DFT results

the reaction Ru(C6H6)(chd)* → Ru(chd)* + C6H6* on Al-terminated RuAl(100) precovered with 1.9 CH3CH(CH2)CH3 per nm², 1.61 nm² cell, chd: 1,3-cyclohexadiene
functional: harmonic transition-state theory on r2SCAN+rVV10//rev-vdW-DF2
remark: the same calculation in rev-vdW-DF2 missed its lab check on clean surfaces' barriers; only an estimate, as no saddle converged; may be too fast, as any rise to the separated fragments isn't counted
log10 of the forward rate constant in s⁻¹ (200 °C): -0.9
log10 of the forward rate constant in s⁻¹ (300 °C): 1.7
log10 of the forward rate constant in s⁻¹ (400 °C): 3.5
log10 of the reaction probability per collision from the gas (300 °C, if the layer doesn't block it): -10.6

CH3CH2CH3(a) → CH3CH2CH2(a) + H(a) on the Al-terminated (10-11) face of Ni2Al3
functional: harmonic transition-state theory on RPBE//rev-vdW-DF2
remark: the reactant is unbound in this method, so this means little
log10 of the forward rate constant in s⁻¹ (200 °C): 0.5
log10 of the forward rate constant in s⁻¹ (300 °C): 2.5
log10 of the forward rate constant in s⁻¹ (400 °C): 3.8

the reaction CCCHC(CF2)O* → CCCHC(CF)O* + F* on Al/Cu-terminated θ-CuAl2(101)
functional: harmonic transition-state theory on RPBE//rev-vdW-DF2
log10 of the forward rate constant in s⁻¹ (200 °C): 4.2
log10 of the forward rate constant in s⁻¹ (300 °C): 5.6
log10 of the forward rate constant in s⁻¹ (400 °C): 6.6
log10 of the backward rate constant in s⁻¹ (300 °C, per site at unit coverages): -7.4

the reaction Rh(C2H4)(acac)* → Rh(C2H4)* + acac* on Rh(100), acac: acetylacetonate
functional: harmonic transition-state theory on r2SCAN+rVV10//rev-vdW-DF2
remark: the same calculation in rev-vdW-DF2 missed its lab check on barriers
log10 of the forward rate constant in s⁻¹ (200 °C): 8.4
log10 of the forward rate constant in s⁻¹ (300 °C): 9.2
log10 of the forward rate constant in s⁻¹ (400 °C): 9.8
log10 of the backward rate constant in s⁻¹ (300 °C, per site at unit coverages): 10.6